Computed values

* one fluorine atom incorporated on the cobalt sublattice of CoSi2 at 3.8 Å below the silicon-terminated (111) face, fluorine relaxes away from the ideal site: RPBE on rescaled rev-vdW-DF2 geometries (remark: the same calculation in rev-vdW-DF2 missed its lab check on pure metals; the thin clean slab is slightly more stable with its upper planes slid) formation energy of substitutional F on the Co site, with μ_F from gas-phase HF − ½ H2 and μ_Co from ferromagnetic bulk Co 2.97 eV
* Br in place of one Si atom 4.5 Å below the Si-terminated hexagonal MoSi2(10-11) surface: r2SCAN+rVV10 on rescaled rev-vdW-DF2 geometries (remark: the same calculation in rev-vdW-DF2 missed its lab check on pure metals) substitution energy ΔE_sub (Br source: HBr gas minus 0.5 H2, Si sink: solid Si) 4.56 eV
* In in place of one Ni atom 2.1 Å below the Al/Ni-terminated NiAl(110) surface: r2SCAN+rVV10 on rescaled rev-vdW-DF2 geometries (remark: the same calculation in rev-vdW-DF2 missed its lab check on pure metals; metastable, as a structure with a displaced host atom lies over 1 eV lower) energy to replace one nickel atom with indium, referred to gaseous InH3 less 3/2 H2 and to ferromagnetic solid nickel 0.68 eV, impurity segregation energy, E(this site) − E(same site type 4.2 Å deep) -0.59 eV
* substitutional F at a site 2.2 Å below the Rh(111) surface: rev-vdW-DF2 (remark: this method missed its lab check on pure metals) substitution energy ΔE_sub (F source: HF gas minus 0.5 H2, Rh sink: solid Rh) 3.60 eV, impurity segregation energy, E(this site) − E(same site type 4.3 Å deep) -0.25 eV
* single Ag_Si defect 4.4 Å beneath the Si-terminated t-WSi2(112) surface: BEEF-vdW on rescaled rev-vdW-DF2 geometries (remark: the same calculation in rev-vdW-DF2 missed its lab check on pure metals) formation energy of substitutional Ag on the Si site (referenced to the elemental solids) 3.16 eV
* W(110) with one top-layer W atom replaced by C, carbon relaxes away from the ideal site: BEEF-vdW on rescaled rev-vdW-DF2 geometries (remark: the same calculation in rev-vdW-DF2 missed its lab check on pure metals) ΔE_sub for C replacing W, with μ(C) = E(CH4, gas) − 2 E(H2, gas) and μ(W) = E(solid W) per atom 2.56 eV, impurity segregation energy, E(this site) − E(same site type 4.4 Å deep) -1.84 eV
* Ru in place of one Mo atom 1.4 Å below the Mo(100) surface: r2SCAN+rVV10 on rescaled rev-vdW-DF2 geometries (remark: the same calculation in rev-vdW-DF2 missed its lab check on pure metals) formation energy of substitutional Ru on the Mo site (referenced to the elemental solids) 0.54 eV, impurity segregation energy, E(this site) − E(same site type 4.6 Å deep) 0.13 eV
* Ag_Si defect 2.5 Å beneath the Ni/Si-terminated (111) surface of NiSi, cell edges b₀ < a₀ < c₀: RPBE on rescaled rev-vdW-DF2 geometries (remark: the same calculation in rev-vdW-DF2 missed its lab check on pure metals) formation energy of substitutional Ag on the Si site (referenced to the elemental solids) 1.80 eV, impurity segregation energy, E(this site) − E(same site type 4.9 Å deep) -0.02 eV
* single Ir-for-Al substitution in the surface plane of Al3Sc(111) with mixed Al/Sc termination: RPBE on rescaled rev-vdW-DF2 geometries (remark: the same calculation in rev-vdW-DF2 missed its lab check on pure metals) formation energy of substitutional Ir on the Al site (referenced to the elemental solids) -0.55 eV, impurity segregation energy, E(this site) − E(same site type 4.9 Å deep) 0.42 eV
* substitutional W at a site 1.2 Å below the Cu(110) surface: BEEF-vdW on rescaled rev-vdW-DF2 geometries (remark: the same calculation in rev-vdW-DF2 missed its lab check on pure metals) formation energy of substitutional W on the Cu site (referenced to the elemental solids) 2.28 eV, impurity segregation energy, E(this site) − E(same site type 3.7 Å deep) 0.12 eV
* single C-for-Al substitution in the surface plane of RuAl(110) with mixed Al/Ru termination, carbon relaxes away from the ideal site: RPBE on rescaled rev-vdW-DF2 geometries (remark: the same calculation in rev-vdW-DF2 missed its lab check on pure metals) ΔE_sub for C replacing Al, with μ(C) = E(CH4, gas) − 2 E(H2, gas) and μ(Al) = E(solid Al) per atom 3.93 eV, impurity segregation energy, E(this site) − E(same site type 4.2 Å deep) -1.12 eV
* substitutional Ta at a site 3.0 Å below the Ru(10-10) surface: RPBE on rescaled rev-vdW-DF2 geometries (remark: the same calculation in rev-vdW-DF2 missed its lab check on pure metals) formation energy of substitutional Ta on the Ru site (referenced to the elemental solids) -0.97 eV, impurity segregation energy, E(this site) − E(same site type 4.6 Å deep) -0.22 eV
* C in place of one Si atom in the top plane of the Si/Ti-terminated C54-TiSi2(131) surface, axis convention a < b < c, C relaxes away from the substitutional site: RPBE on rescaled rev-vdW-DF2 geometries (remark: the same calculation in rev-vdW-DF2 missed its lab check on pure metals) ΔE_sub for C replacing Si, with μ(C) = E(CH4, gas) − 2 E(H2, gas) and μ(Si) = E(solid Si) per atom 3.13 eV, impurity segregation energy, E(this site) − E(same site type 4.6 Å deep) -1.28 eV
* B substituting for one Ir atom in the outermost plane of stepped Ir(211), boron relaxes away from the ideal site: rev-vdW-DF2 (remark: this method missed its lab check on pure metals) substitutional impurity formation energy (μ_B set by gaseous BH3 minus 3/2 H2, μ_Ir by bulk solid Ir) -1.44 eV, impurity segregation energy, E(this site) − E(same site type 4.6 Å deep) -2.09 eV
* one oxygen atom incorporated on the tantalum sublattice of TaSi2 at 1.2 Å below the silicon-terminated (10-12) face, oxygen relaxes away from the ideal site: rev-vdW-DF2 (remark: this method missed its lab check on pure metals; metastable, as the impurity lies lower away from the site) reaction energy for substituting O for Ta, consuming H2O(g) and releasing H2(g) and Ta(s) 1.46 eV, impurity segregation energy, E(this site) − E(same site type 4.2 Å deep) -2.37 eV
* single As-for-Si substitution in the surface plane of Ti5Si3(0001) with mixed Si/Ti termination: rev-vdW-DF2 (remark: this method missed its lab check on pure metals) substitutional impurity formation energy (μ_As set by gaseous AsH3 minus 3/2 H2, μ_Si by bulk solid Si) -2.08 eV, impurity segregation energy, E(this site) − E(same site type 5.1 Å deep) -0.81 eV